r²SCAN predicts that a free-standing (110) slab, 1.21 nm thick, of Rh (rhodium) (space group Fm-3m) (slab of 9 atomic layers, ordered H adlayer (9.8 atoms/nm²) on the top surface) (remark: not checked against measurements; magnetic here, unlike the bulk, perhaps spuriously) has an adsorption energy per H atom (against ½ H2, negative if bound, without zero-point energy) of -0.52 eV.
r²SCAN predicts that a free-standing (110) slab, 1.14 nm thick, of Cu (copper) (space group Fm-3m) (slab of 9 atomic layers, ordered H adlayer (5.5 atoms/nm²) on the top surface) (remark: not checked against measurements) has an adsorption energy per H atom (against ½ H2, negative if bound, without zero-point energy) of -0.18 eV.